ωB97M-V//ωB97X-D3(BJ) gives the gas-phase dissociative electron attachment e⁻ + HfCl3(hmds) → HfCl2(hmds)⁻ + Cl (hmds: bis(trimethylsilyl)amido) (remark: not checked against measurements) an Eth (thermochemical, 0 K) of 4.22 eV.